coherent rutile TiO2/GeO2 multilayer with periodic (100) stacking, 5 and 1 cation planes in turn, stress-free, space group P2/m | PBEsol (remark: not checked against measurements) | minimum Γ-point optical phonon wavenumber (36-atom cell, without LO/TO splitting): 60 1/cm | ω_max(Γ) (optical modes, 36-atom cell, no LO-TO splitting): 798 1/cm
8-formula-unit SrHfO3 perovskite supercell with 1 Mg substituted for Sr, stress-free, space group Pm | PBEsol (remark: not checked against measurements) | minimum Γ-point optical phonon wavenumber (40-atom cell, without LO/TO splitting): 69 1/cm | ω_max(Γ) (optical modes, 40-atom cell, no LO-TO splitting): 816 1/cm
rutile-type TiO2 with 1 Hf substituted for Ti per 16 formula units, stress-free, space group Fmm2 | PBEsol (remark: not checked against measurements) | minimum Γ-point optical phonon wavenumber (48-atom cell, without LO/TO splitting): 30 1/cm | ω_max(Γ) (optical modes, 48-atom cell, no LO-TO splitting): 803 1/cm
Er-doped, O-deficient anatase TiO2 (2 Er_Ti + 1 V_O in 12 f.u.), lowest arrangement found, stress-free, space group P1 | PBEsol (remark: not checked against measurements) | minimum Γ-point optical phonon wavenumber (35-atom cell, without LO/TO splitting): 65 1/cm | ω_max(Γ) (optical modes, 35-atom cell, no LO-TO splitting): 860 1/cm
perovskite CaTiO3 with 1 Ge for Ti in 8 formula units, stress-free, space group P-1 | PBEsol (remark: not checked against measurements) | minimum Γ-point optical phonon wavenumber (40-atom cell, without LO/TO splitting): 63 1/cm | ω_max(Γ) (optical modes, 40-atom cell, no LO-TO splitting): 800 1/cm
LaScO3 perovskite, (001) film at 0% biaxial strain, space group Pnma | PBEsol (remark: not checked against measurements) | minimum Γ-point optical phonon wavenumber (20-atom cell, without LO/TO splitting): 90 1/cm | ω_max(Γ) (optical modes, 20-atom cell, no LO-TO splitting): 660 1/cm
rutile-type TiO2 with 3 Sn substituted for Ti per 8 formula units, one quasi-random cell, stress-free, space group C2 | PBEsol (remark: not checked against measurements; functionals give different space groups) | minimum Γ-point optical phonon wavenumber (24-atom cell, without LO/TO splitting): 56 1/cm | ω_max(Γ) (optical modes, 24-atom cell, no LO-TO splitting): 770 1/cm
rutile-type TiO2 with 1 Ge substituted for Ti per 8 formula units, (110) film at -2% biaxial strain, space group C2/m | PBEsol (remark: not checked against measurements; for one orientation of the dopants) | minimum Γ-point optical phonon wavenumber (24-atom cell, without LO/TO splitting): 79 1/cm | ω_max(Γ) (optical modes, 24-atom cell, no LO-TO splitting): 841 1/cm
TiO2 in the rutile structure with Al on 2 of the Ti sites and Cl on 2 of the O sites in 8 formula units, lowest arrangement found, stress-free, space group Cm | PBEsol (remark: not checked against measurements) | minimum Γ-point optical phonon wavenumber (24-atom cell, without LO/TO splitting): 96 1/cm | ω_max(Γ) (optical modes, 24-atom cell, no LO-TO splitting): 822 1/cm
anatase TiO2 with 2 La for Ti and 2 interstitial H in 8 formula units, lowest arrangement found, stress-free, space group P-1 | PBEsol (remark: not checked against measurements; the anatase cell is partly reconstructed) | minimum Γ-point optical phonon wavenumber (26-atom cell, without LO/TO splitting): 59 1/cm | ω_max(Γ) (optical modes, 26-atom cell, no LO-TO splitting): 3469 1/cm
rutile TiO2 with 2 Y for Ti and 1 O vacancy in 8 formula units, lowest arrangement found, (110) film clamped to the lattice of MoO2, space group C2 | PBEsol (remark: not checked against measurements; the rutile cell is partly reconstructed; functionals give different space groups; for one orientation of the dopants) | minimum Γ-point optical phonon wavenumber (23-atom cell, without LO/TO splitting): 65 1/cm | ω_max(Γ) (optical modes, 23-atom cell, no LO-TO splitting): 815 1/cm
CaTiO3 perovskite (2 Ga_Ti + 1 O vacancy per 8 f.u.), lowest arrangement found, stress-free, space group Pm | PBEsol (remark: not checked against measurements) | minimum Γ-point optical phonon wavenumber (39-atom cell, without LO/TO splitting): 68 1/cm | ω_max(Γ) (optical modes, 39-atom cell, no LO-TO splitting): 810 1/cm
CdZrO3 perovskite, stress-free, space group R3c | PBEsol (remark: not checked against measurements) | minimum Γ-point optical phonon wavenumber (20-atom cell, without LO/TO splitting): 64 1/cm | ω_max(Γ) (optical modes, 20-atom cell, no LO-TO splitting): 738 1/cm
perovskite BaTiO3 (1 V_Ba + 2 H_i, 8-f.u. supercell), lowest arrangement found, stress-free, space group P1 | PBEsol (remark: not checked against measurements) | minimum Γ-point optical phonon wavenumber (41-atom cell, without LO/TO splitting): 78 1/cm | ω_max(Γ) (optical modes, 41-atom cell, no LO-TO splitting): 3575 1/cm
a (001) superlattice of rock-salt SrO and BaO, 3 and 1 cation planes in turn, stress-free, space group P4/mmm | PBEsol (remark: not checked against measurements) | minimum Γ-point optical phonon wavenumber (16-atom cell, without LO/TO splitting): 59 1/cm | ω_max(Γ) (optical modes, 16-atom cell, no LO-TO splitting): 419 1/cm
rutile polymorph of TiO2, (001) film clamped to the lattice of IrO2, space group P42/mnm | PBEsol (remark: not checked against measurements) | minimum Γ-point optical phonon wavenumber (24-atom cell, without LO/TO splitting): 48 1/cm | ω_max(Γ) (optical modes, 24-atom cell, no LO-TO splitting): 843 1/cm
rutile TiO2 with 1 Ca for Ti and 2 interstitial H in 16 formula units, lowest arrangement found, stress-free, space group P1 | PBEsol (remark: not checked against measurements; the rutile cell can't hold a distortion that may lower it) | minimum Γ-point optical phonon wavenumber (50-atom cell, without LO/TO splitting): 66 1/cm | ω_max(Γ) (optical modes, 50-atom cell, no LO-TO splitting): 3258 1/cm
anatase polymorph of TiO2 with 2 O-site vacancies and substitution of 4 Ti by Al per 12 formula units, lowest arrangement found, stress-free, space group C2/c | PBEsol (remark: not checked against measurements) | minimum Γ-point optical phonon wavenumber (34-atom cell, without LO/TO splitting): 101 1/cm | ω_max(Γ) (optical modes, 34-atom cell, no LO-TO splitting): 959 1/cm
Bi-doped, O-deficient anatase TiO2 (2 Bi_Ti + 1 V_O in 12 f.u.), lowest arrangement found, stress-free, space group P1 | PBEsol (remark: not checked against measurements; the anatase cell is partly reconstructed) | minimum Γ-point optical phonon wavenumber (35-atom cell, without LO/TO splitting): 61 1/cm | ω_max(Γ) (optical modes, 35-atom cell, no LO-TO splitting): 859 1/cm
a (100) superlattice of rutile TiO2 and SiO2, 1 and 3 cation planes in turn, stress-free, space group P2/m | PBEsol (remark: not checked against measurements) | minimum Γ-point optical phonon wavenumber (24-atom cell, without LO/TO splitting): 81 1/cm | ω_max(Γ) (optical modes, 24-atom cell, no LO-TO splitting): 925 1/cm
4-formula-unit SrTiO3 perovskite supercell with 1 Ba substituted for Sr, (001) film at -3% biaxial strain, space group Cmm2 | PBEsol (remark: not checked against measurements; for one orientation of the dopants) | minimum Γ-point optical phonon wavenumber (20-atom cell, without LO/TO splitting): 74 1/cm | ω_max(Γ) (optical modes, 20-atom cell, no LO-TO splitting): 846 1/cm
SrZrO3 perovskite, (111) film at -2% biaxial strain, space group P21/c | PBEsol (remark: not checked against measurements) | minimum Γ-point optical phonon wavenumber (20-atom cell, without LO/TO splitting): 98 1/cm | ω_max(Γ) (optical modes, 20-atom cell, no LO-TO splitting): 794 1/cm
coherent rutile TiO2/ZrO2 multilayer with periodic (001) stacking, 7 and 1 cation planes in turn, stress-free, space group Pmna | PBEsol (remark: not checked against measurements) | minimum Γ-point optical phonon wavenumber (48-atom cell, without LO/TO splitting): 29 1/cm | ω_max(Γ) (optical modes, 48-atom cell, no LO-TO splitting): 797 1/cm
perovskite cell of 8 CaTiO3 units with co-substitution of 1 Ti by Ga and 1 O by F, lowest arrangement found, stress-free, space group P1 | PBEsol (remark: not checked against measurements) | minimum Γ-point optical phonon wavenumber (40-atom cell, without LO/TO splitting): 85 1/cm | ω_max(Γ) (optical modes, 40-atom cell, no LO-TO splitting): 800 1/cm